Calculated properties

Q: What does PBEsol give for the Si_Ti substitutional defect at the (101) twin boundary in C54-type TiSi2 (one antisite atom per 0.80 nm², with a the shortest axis and c the longest) (remark: not checked against measurements)?
A: The Rice-Wang change in the work of separation per antisite atom (negative if embrittling) (antisite atom at its most stable site on either fracture surface) is -2.37 eV.

Task: estimate the PBEsol result for Al substituting for Ni at the Σ3 (111)[1-10] symmetric tilt grain boundary in CsCl-type NiAl (one antisite atom per 0.57 nm²) (remark: not checked against measurements; a lower, rearranged form isn't counted).
Answer: Rice-Wang change in the work of separation per antisite atom (negative if embrittling) (antisite atom left where the cleavage finds it) -0.80 eV